Simulation summary

SnMnO4 (space group I4_1md) by r2SCAN+U → net magnetic moment 0.00 μB per atom